DFT results

Mg5RhPb (P4/mmm, #123) | r²SCAN | density ρ 4.87 g/cc | energy relative to competing phases 21 meV/atom | cohesive energy (E_coh) 2.65 eV atom⁻¹ | electronic density of states at the Fermi level N(E_F) 0.31 per eV per atom
TaC (tantalum carbide) (P6_3/mmc, #194) | r2SCAN+rVV10 | density ρ 14.33 g/cc | energy relative to competing phases 28 meV/atom | cohesive energy (E_coh) 8.72 eV atom⁻¹ | electronic density of states at the Fermi level N(E_F) 0.24 per eV per atom [lab value: TaC (NaCl type, Fm-3m): density = 14.5 g/cm³ (X-ray density), cohesive energy = 8.46 eV per atom]
K3V5O14 (potassium pentavanadate) (P-1, #2) | r2SCAN+rVV10 | density ρ 3.06 g/cc | energy relative to competing phases 22 meV/atom | cohesive energy (E_coh) 5.61 eV atom⁻¹
LuBN2 (P21) | r²SCAN | density ρ 7.93 g/cc | energy relative to competing phases 148 meV/atom | cohesive energy (E_coh) 6.60 eV atom⁻¹
Ca2NiSbO6 (P-1, #2) | r2SCAN+U | density ρ 5.20 g/cc | energy relative to competing phases 44 meV/atom
CaSnGe2Se4 (P-4m2, #115) | r2SCAN+rVV10 | density ρ 5.18 g/cc | energy relative to competing phases 70 meV/atom | cohesive energy (E_coh) 3.82 eV atom⁻¹ | electronic density of states at the Fermi level N(E_F) 0.00 per eV per atom
VCoSi (Pnma, #62) | r²SCAN | density ρ 6.41 g/cc | energy relative to competing phases -32 meV/atom | cohesive energy (E_coh) 5.24 eV atom⁻¹ | electronic density of states at the Fermi level N(E_F) 0.00 per eV per atom
GeAsSe (Pnna, #52) | r2SCAN+D4 | density ρ 4.83 g/cc | energy relative to competing phases -23 meV/atom [lab value: density = 5.03 g/cm³ (X-ray density, X-ray diffraction)]
CaCuPt2O6 (C2/m) | r2SCAN+U | density ρ 8.84 g/cc | energy relative to competing phases 16 meV/atom
Ba2Sn (Pnma, #62) | r2SCAN+rVV10 | density ρ 5.04 g/cc | energy relative to competing phases -63 meV/atom | cohesive energy (E_coh) 3.43 eV atom⁻¹
Cs2K2PdPtC4 (P4_12_12, #92) | r²SCAN | density ρ 4.35 g/cc | energy relative to competing phases 32 meV/atom | cohesive energy (E_coh) 4.42 eV atom⁻¹
LiNiO2 (lithium nickel oxide) (C2/m, #12) | r2SCAN+U | density ρ 4.84 g/cc | energy relative to competing phases 6 meV/atom [lab value: LiNiO2 (layered, R-3m): density = 4.7 g/cm³]
AuAlSnTe4 (Imma) | HSE06+D3 | density ρ 7.53 g/cc | energy relative to competing phases 77 meV/atom
Be7SiN6 (P4_2/nnm, #134) | r²SCAN | density ρ 2.93 g/cc | energy relative to competing phases 131 meV/atom | cohesive energy (E_coh) 5.42 eV atom⁻¹
TbCo3B2 (P6/mmm, #191) | r2SCAN+rVV10 | density ρ 9.27 g/cc | energy relative to competing phases 18 meV/atom | electronic density of states at the Fermi level N(E_F) 0.32 per eV per atom
LiSi2As3 (Cmc2_1, #36) | r2SCAN+rVV10 | density ρ 3.72 g/cc | energy relative to competing phases 28 meV/atom | cohesive energy (E_coh) 3.67 eV atom⁻¹
NF3 (I-43d) | r2SCAN+rVV10 | density ρ 2.09 g/cc | energy relative to competing phases 9 meV/atom | cohesive energy (E_coh) 2.43 eV atom⁻¹
Mg2VP3N8 (R3) | r²SCAN | density ρ 3.17 g/cc | energy relative to competing phases 44 meV/atom | cohesive energy (E_coh) 4.91 eV atom⁻¹
CaLaVMoO6 (P21) | r²SCAN | density ρ 5.83 g/cc | energy relative to competing phases 31 meV/atom | cohesive energy (E_coh) 6.28 eV atom⁻¹
Li12MgZn12In4Ge16 (I-43m, #217) | r²SCAN | density ρ 4.91 g/cc | energy relative to competing phases 116 meV/atom | cohesive energy (E_coh) 2.57 eV atom⁻¹ | electronic density of states at the Fermi level N(E_F) 0.40 per eV per atom
GeMoO4 (Cmmm) | r²SCAN | density ρ 6.30 g/cc | energy relative to competing phases 52 meV/atom | cohesive energy (E_coh) 5.39 eV atom⁻¹
Re4NiOs5 (Amm2, #38) | r²SCAN | density ρ 20.94 g/cc | energy relative to competing phases 11 meV/atom | cohesive energy (E_coh) 7.52 eV atom⁻¹ | electronic density of states at the Fermi level N(E_F) 0.55 per eV per atom
Ra3GaN3 (Pnma, #62) | r²SCAN | density ρ 7.46 g/cc | energy relative to competing phases 42 meV/atom | cohesive energy (E_coh) 3.57 eV atom⁻¹
YVO4 (yttrium orthovanadate) (I4_1/amd, #141) | r2SCAN+U | density ρ 4.24 g/cc | energy relative to competing phases -194 meV/atom [lab value: density = 4.21 g/cm³ (zircon)]
MgCd2Te3 (Cc) | r2SCAN+rVV10 | density ρ 5.12 g/cc | energy relative to competing phases 2 meV/atom | cohesive energy (E_coh) 2.68 eV atom⁻¹
Lu5Y5Pt8Cu2Sn2Sb8 (I-4) | r²SCAN | density ρ 10.13 g/cc | energy relative to competing phases 19 meV/atom | cohesive energy (E_coh) 5.28 eV atom⁻¹
V3MoN4 (P-6m2, #187) | r²SCAN | density ρ 7.12 g/cc | energy relative to competing phases 17 meV/atom | cohesive energy (E_coh) 6.00 eV atom⁻¹ | electronic density of states at the Fermi level N(E_F) 0.29 per eV per atom
VS3 (Pnnm, #58) | r²SCAN | density ρ 3.23 g/cc | energy relative to competing phases 89 meV/atom | cohesive energy (E_coh) 4.10 eV atom⁻¹
BeGaBO4 (I2_12_12_1, #24) | r²SCAN | density ρ 4.43 g/cc | energy relative to competing phases 101 meV/atom | cohesive energy (E_coh) 5.88 eV atom⁻¹
NaCu5S3 (P6322) | r2SCAN+rVV10 | density ρ 5.13 g/cc | energy relative to competing phases -7 meV/atom | cohesive energy (E_coh) 3.88 eV atom⁻¹ | electronic density of states at the Fermi level N(E_F) 0.06 per eV per atom
PbSnTe2 (R-3m, #166) | r2SCAN+rVV10 | density ρ 7.32 g/cc | energy relative to competing phases 5 meV/atom | cohesive energy (E_coh) 3.28 eV atom⁻¹
ScZr3C3O (P4/mmm, #123) | r²SCAN | density ρ 6.09 g/cc | energy relative to competing phases 67 meV/atom | cohesive energy (E_coh) 7.37 eV atom⁻¹ | electronic density of states at the Fermi level N(E_F) 0.21 per eV per atom